Task: estimate the r2SCAN result for BaPb2 (space group P6/mmm).
Answer: E$_{f}$ -0.57 eV/atom